Computed values

r2SCAN meta-GGA gives tetragonal GdWGe [P4/nmm] a volume of 20.2 Å^3/atom.
r2SCAN+rVV10 gives the (0001) surface plane of hexagonal Gd3Mg3In2Pb [P-62m] a surface formation energy of 1.15 J/m^2.